DFT results

Q: What does transition-state theory on rev-vdW-DF2//r²SCAN+rVV10 (no better than guessing on published processes) give for the initial uptake of WCl5 after the inhibitor (dimethylamino)trimethylsilane (100 Pa; a layer with a one-molecule gap in each cell wherever it stays) on TiN(100) (bare) versus OH-terminated a-SiO2 at 4.1 per nm² (precursor at 10 Pa) (remark: this method missed its lab check on sticking probabilities; first steps on ideal surfaces, not a film's selectivity; one patch of a glass that a learned potential made; the slab has a lower form; this approach missed its lab check on selectivity)?
A: The log10 of the uptake rate ratio, TiN(100) versus SiO2, 250 °C is 5.6.